Calculated properties

Within harmonic transition-state theory on RPBE//rev-vdW-DF2, CH3OH* → CH3O* + H* on EtCp-precovered Rh(211) (1.7 EtCp/nm²) (lateral cell area: 1.78 nm²) (remark: any barrier to entering the layer is left out) is found to have a log₁₀ of the reaction probability per gas-surface collision at 300 °C, without blocking by the layer of -8.1.

Within ωB97M-V/SMD//B3LYP-D4, the aqueous cleavage of the Si-Si bond of Si(OH)3-Si(OH)3 (a cluster model of silicon) by F⁻ (3 further explicit waters, etchant at 1 mol/L, associative path) (remark: this method missed its lab check; in ωB97M-V/SMD it lies below a neighboring minimum, so is no barrier from that side) is found to have a free energy of the H-transfer transition state TS3 relative to the isolated reactants at 25 °C of 31.8 kJ mol⁻¹.

Within PBEsol on HSE06 geometries, a vacant As site paired with B replacing Ga (Va_{As}–B_{Ga}) in zinc-blende GaAs (charge 0, spin 1/2, about Cs symmetry, nucleus: Ga with 4 As at 2.45 to 2.49 Å, 3.92 Å from the atom with the most spin, mean of 2 alike) (remark: this charge is never the stable one) is found to have a Voronoi spin population of the atom of 0.006 electrons.

Within r2SCAN, Y,V-codoped polar orthorhombic HfO2 (Pca2₁) with 3.12% Y and 3.12% V on the cation sites (stress-free cell, one SQS of composition Hf30YVO64, uniform +P to -P reversal, polar ↔ spacer layers) (remark: not checked against measurements) is found to have an energy of the switched state referenced to the as-built state, dopants staying on the same sites of -0.4 meV per formula unit and a spontaneous polarisation along c, taken as half the switched charge of 47.2 μC cm⁻².

Within RPBE, a Sn adatom on Os(0001) (remark: the same calculation in r2SCAN+rVV10 missed its lab check on metal adatoms) is found to have an atomic adsorption energy with respect to the isolated atom (negative means binding) of -3.972 eV.

The reaction 1/2 F2(g) → F(surface) on F-adsorbed Ag(100) (θ = 6.0 F/nm², initially adsorbate-free surface) (A = 1.33 nm² per surface cell) was studied in r2SCAN+rVV10 (remark: this method missed its lab check), where its average reaction energy from zero to this coverage equals -2.99 eV and its average ΔE of reaction over the coverage range from 3.0 per nm² to the present coverage equals -2.93 eV.

A C atom (in C5H7O2; bonded to O and 2 C; one of 2 alike) of reacted acetylacetone (enol) (split into C5H7O2 (on Al) and H (on O)) on bare amorphous Al2O3 (coverage 0.90 per nm²) was studied in HSE06 ΔSCF on r2SCAN+rVV10 geometries (remark: not checked against measurements; one small patch, and a learned potential made the glass; other products may be lower; less sure, as electrons probably drifted into a level that the hole pulls down), where its C 1s core-level shift (CLS) vs. C bonded to O and 2 C in gas-phase Hacac (C–O 1.25 Å, C–C 1.43–1.50 Å) equals 0.52 eV.

Within r2SCAN, the Cl interstitial (Cl_{i}) in MoP (P-6m2) (p(Cl2) = 1 bar, compound formation neglected) (remark: not checked against measurements) is found to have a log10 of the chlorine solubility (atoms per host atom) at 100 °C of -92.6, a log10 of the chlorine solubility (atoms per host atom) at 400 °C of -53.7 and a log10 of the chlorine solubility (atoms per host atom) at 800 °C of -35.7.

Within r2SCAN, ordered Co-for-Ti substitution (1 per 8 Ti sites) in TiN (Fm-3m) (neutral Ti7CoN8 cell of symmetry Fm-3m, in tension along [100], other stresses relaxed) is found to have a true stress σ at a tensile strain of 15% of 32.3 GPa, a true stress σ at a tensile strain of 17.5% of 32.0 GPa and a true stress σ at a tensile strain of 20% of 31.1 GPa.

B on C's site next to a vacancy of C in C (Fd-3m) (net spin 2 μB at charge -1 and 1 μB at charge -2) was studied in HISS (remark: the pair isn't bound at some charges; such values missed their lab check), where its photon energy of vertical emission on electron capture at charge -1, if radiative equals 0.97 eV, its vertical optical ionization energy, electron to the conduction band, initial charge state -2 equals 1.35 eV, its vertical PL energy, valence band hole captured by the defect at q = -2 equals 4.67 eV and its E_opt (vertical), hole photoionization to the valence band from charge -1 equals 5.05 eV.

Hf replacing Ge (Hf_{Ge}) in quartz-type GeO2 (charge +1, spin 1/2, about C1 symmetry, nucleus: Ge with 4 O at 1.71 to 1.85 Å, 1.85 Å from the atom with the most spin) was studied in PBEsol on HSE06 geometries, where its nuclear quadrupole coupling constant CQ of ⁷³Ge equals -44.8 MHz and its Voronoi spin population of the atom equals -0.007 electrons.

the aqueous cleavage of the Ge-Si bond of Ge(SiH3)(OH)F-SiH3 (a cluster model of SiGe) by OH⁻ (3 further explicit waters, etchant at 1 mol/L, associative path) was studied in r2SCAN-D4/SMD//B3LYP-D4 (remark: this method missed its lab check; the change with temperature is unreliable; ωB97M-V's barriers for Ge and SiGe are far above those from measured etch rates), where its common logarithm of the transition-state theory (TST) rate per bond per second in 1 molar etchant at 80 °C equals 0.1.

The reaction Hf-O + CH3OH → Hf-OCH3 + H-O of one molecule with one Hf-O bond in amorphous HfSiO4 (lowest found in a search over such bonds) was studied in r2SCAN on r2SCAN+rVV10 geometries (remark: barely checked against measurements; a learned potential made the glass; probably about 0.2 eV too low, to judge by coupled cluster on molecules; the search is unsure in glasses with a metal), where its transition-state energy relative to the gas-phase molecule and pristine glass equals -0.22 eV.

A C atom (bonded to 3 H and O; C-O 1.48 Å) of intact adsorbed SiPh(OMe)3 on dehydrated amorphous SiO2 with strained, exposed Si sites and 1.4 free OH/nm² (θ = 0.69 nm⁻²) was studied in r2SCAN+rVV10 (remark: one small patch, and a learned potential made the glass; the surface is metastable, as it has a lower form; at best metastable, as a reacted form is lower), where its minimum bond distance r_min(C–H) equals 1.08 Å, its d_max(C–H) equals 1.09 Å and its height above the topmost non-hydrogen atom of the adsorbate-free surface equals 0.8 Å.

Within HSE06, the F interstitial paired with Nb replacing Zr (F_{i}–Nb_{Zr}) in baddeleyite (ZrO2) (charge -2, spin 1, about C1 symmetry, nucleus: Nb with 7 O at 2.07 to 2.35 Å, part of the defect and with the most spin) (remark: not checked against measurements) is found to have a CQ(⁹³Nb) of -60.8 MHz and a quadrupole asymmetry parameter of 0.56.

the 10-cation-layer rutile (P42/mnm) TiO2(001) slab in vacuum (p(2×2), 2 × (3 O → 2 N) per face per 84 Å² cell) was studied in one-shot HSE06 on r2SCAN+rVV10 orbitals and geometries (remark: this method missed its lab check; the k-mesh can miss a band edge), where its E_vac − E_VBM(bulk) on the side with the higher vacuum level equals 7.00 eV and its bulk-referenced ionization potential on the side with the lower vacuum level equals 6.58 eV.